InSbS2 (P-6m2) by PET-MAD-S 1.6 (machine-learned potential) -> lowest optical phonon at the zone centre (negative if imaginary) -49.82 cm⁻¹